1. tetragonal Rb2HCl (P4/mmm): r2SCAN meta-GGA elastic modulus C13 4.62 GPa, elastic modulus C33 35.92 GPa, elastic modulus C44 5.38 GPa, Poisson's ratio (Voigt–Reuss–Hill average) 0.264, longitudinal sound speed in the polycrystalline material 3.183 km/s, polycrystalline transverse sound velocity 1.801 km/s